Calculated properties

formula & space group & system & theory & remark & result & measured \\
\hline
W₂Se₃Te & P6̄m2 & substitutional iodine impurity at the selenium site (ISe) (site 3 of 3), 1/18 substitution & r2SCAN+D3(BJ) & - & calculated largest energy gap near the Fermi level 0.374 eV; calculated energy gap between occupied and unoccupied states 0.000 eV & - \\
K₂HgSnSe₄ & I4̄2m & neutral selenium vacancy (VSe), 32-atom supercell & r2SCAN meta-GGA & - & average outward displacement of the defect's nearest neighbors 0.115 Å; largest host-atom relaxation distance 0.775 Å & - \\
PtCuAl4 & C2/m & (001) surface, 21.1 Å film & r2SCAN+SOC & - & work function φ 4.5 eV & - \\
Ag2SiS3 & Cc & Pt substituting for Ag (site 1 of 2), 1 in 12 & r2SCAN meta-GGA & - & net magnetic moment of the simulation cell (spin only) 1 Bohr magnetons; largest local magnetic moment (spin contribution) 0.421 Bohr magnetons & - \\
Y₅Zr₃N₈ & R3̄m & substitutional hafnium impurity at the zirconium site (HfZr), 1/6 substitution & DFT (PBEsol) & - & substitution energy E_sub 0.0 eV & - \\
8H-ZnS & P63mc & Hg substituting for Zn (site 2 of 4), 3.12% Hg & HSE06 hybrid DFT & - & calculated largest energy gap near the Fermi level 3.042 eV; calculated energy gap between occupied and unoccupied states 3.042 eV & undoped ZnS (8H, P63mc): band gap 3.83 eV \\
Zn2SeTe & Pmm2 & neutral Se vacancy (site 2 of 2), 24-atom cell, from the pure elements & r2SCAN meta-GGA & - & formation enthalpy 3.7 eV & - \\
15R-SiC & R3m & Li substituting for Si (site 3 of 5), 1 in 35 & r2SCAN meta-GGA & - & length of lattice vector a 3.086 Å; c 37.86 Å; doped-site bond distance d_avg, averaged over the 4 nearest neighbours 2.095 Å; atomic volume change ΔΩ/Ω0 0.726 % & - \\
Ti₄C₃Bi & P6₃/mmc & substitutional hafnium impurity at the titanium site (HfTi) (6-fold site), Hf doping level: 3.12% & BEEF-vdW & - & DOS near EF (about ±0.4 eV) 0.507 states/eV per atom & - \\
Ba2AgCuTe2F2 & P-4m2 & neutral Te vacancy, 32-atom cell & HSE06 hybrid DFT & - & calculated largest energy gap near the Fermi level 1.832 eV; calculated energy gap between occupied and unoccupied states 1.832 eV & - \\
RuCuSn₄ & Fmmm & - & DFT-LDA & - & DOS near EF (about ±0.4 eV) 0.390 states/eV per atom & - \\
Cs2NaTlF6 & Fm-3m & Si substituting for Tl, 1 in 4 & DFT (PBEsol) & - & substitution energy E_sub -5.7 eV & - \\
VNi2Si3 & P-4m2 & Ti substituting for V, 1 in 4 & r2SCAN meta-GGA & - & DOS near EF (about ±0.4 eV) 0.523 states/eV per atom & - \\
RaN₂ & C2/c & (0 1 0) surface, film thickness 4.5 Å & HSE06 hybrid DFT & - & DOS near EF (about ±0.2 eV) 0.354 states/eV per atom & - \\
Ba₂Pt₆GaGe & R3̄m & neutral germanium on the platinum site (GePt), 30-atom supercell & r2SCAN meta-GGA & - & DOS near EF (about ±0.4 eV) 0.371 states/eV per atom & - \\
RbKCaH₄ & I4mm & (1 0 0) surface, film thickness 4.4 Å & r2SCAN meta-GGA & - & electron affinity χ 0.4 eV & - \\
ZnCr₂SnO₆ & R3 & - & HSE06 hybrid DFT & - & calculated largest energy gap near the Fermi level 3.992 eV; calculated energy gap between occupied and unoccupied states 3.992 eV; largest local magnetic moment (spin contribution) 2.628 Bohr magnetons & - \\
Ti₂NbCo₃ & Imma & (0 0 1) surface, film thickness 5.9 Å & HSE06 hybrid DFT & - & calculated electronic band gap 0.0 eV & - \\
Ta4Pd & Fmmm & (010) surface, 9.0 Å film & OFR2 & - & DOS near EF (about ±0.2 eV) 1.009 states/eV per atom & - \\
open-framework Si (Si24) & - & - & DFT-LDA & - & calculated largest energy gap near the Fermi level 0.401 eV; calculated energy gap between occupied and unoccupied states 0.401 eV & band gap 1.3 eV (open-framework Si24, quasidirect) \\
Mn3Ge & Pm-3m & (311) surface, 4.3 Å film & r2SCAN meta-GGA & doubtful: this method may have relaxed the cell to another structure than the given one & net spin moment 2.9 Bohr magnetons per atom & - \\
CaCu₁₁Si & P1̄ & neutral copper vacancy (VCu) (next to 10 Cu), 26-atom host supercell, chemical potentials taken from the elemental phases & HSE06 hybrid DFT & doubtful: it includes the strain energy of another functional's geometry & formation enthalpy 0.9 eV & - \\
Zr₃NbGa₂C₂ & P3m1 & (112̄0) surface, film thickness 6.5 Å & DFT (PBEsol) & - & work function φ 3.1 eV & - \\
Pb2HgSnTe3Se & Pm & - & DFT (PBEsol) & - & volume 31 Å3/atom & - \\